| Formula | Case | Theory | Remark | Bader charge of the reacting Si atom at the transition state [e] | Bader charge of the reacting O atom at the transition state [e] | Bader charge of the reacting Nb atom at the transition state [e] | Bader charge of the reacting Cl atom at the transition state [e] |
|---|---|---|---|---|---|---|---|
| amorphous SiO₂ with 1.4 free OH per nm² | ligand transfer O* + NbCl5 → O-NbCl4* + Cl*, which hands Cl to a top Si atom (originally bonded to 4 O), surface unit cell of 1.45 nm² | r²SCAN+rVV10 | one patch of a glass that a learned potential made; the site is in a strained three-membered ring; the surface is metastable, as it has a lower form | 3.22 | -1.50 | 2.52 | -0.62 |